Computed values

Hf$_{5}$C$_{2}$Ge$_{2}$Sn (space group R3m, #160) by r2SCAN+SOC => density of states within about 0.2 eV of the Fermi level 0.451 states/eV per atom
ordered LaP$_{0.25}$As$_{0.25}$Sb$_{0.5}$ (space group P2/m, #10), +0.5% strain applied along the [001] axis by HISS+SOC => density of states within about 0.2 eV of the Fermi level 0.050 states/eV per atom, energy relative to the unstrained cell 0.227 meV/atom, uniaxial stress, positive in tension 0.453 GPa
LaCd$_{2}$SnGe (space group I4mm, #107), using the LaAg$_{2}$SnGe cell parameters by GGA-PBEsol => density of states within about 0.2 eV of the Fermi level 0.408 states/eV per atom, Drude plasma energy (mean over directions) 5.161 eV, Drude plasma energy (in the basal plane) 4.139 eV, Drude plasma energy (along c) 6.756 eV, resistivity times mean free path, ρλ (mean over directions) 14.32 10⁻¹⁶ Ω m², resistivity times mean free path, ρλ (in the basal plane) 21.59 10⁻¹⁶ Ω m²
Bi$_{2}$In$_{2}$S (space group R$\bar{3}$m, #166) by PBEsol+SOC => density of states within about 0.2 eV of the Fermi level 0.455 states/eV per atom
Mg2PtPd (space group P4/mmm) by LDA => density of states within about 0.2 eV of the Fermi level 0.209 states/eV per atom, mean Fermi velocity 11.39 10⁵ m/s
Nb$_{5}$Ru (space group P4/mmm, #123), +1.6% strain applied along the [100] axis by r²SCAN => density of states within about 0.2 eV of the Fermi level 0.759 states/eV per atom, energy relative to the unstrained cell 2.275 meV/atom, uniaxial stress, positive in tension 2.857 GPa
ScPd$_{4}$AlGa$_{2}$ (space group P4/mmm, #123) by LDA => density of states within about 0.2 eV of the Fermi level 0.438 states/eV per atom
PtCo$_{4}$Pd (space group P2/m, #10), using the MnCo$_{4}$Pd cell parameters by PBEsol+SOC => density of states within about 0.2 eV of the Fermi level 0.883 states/eV per atom, largest spin moment on one atom 1.773 μB, largest orbital moment on one atom, in size 0.071 μB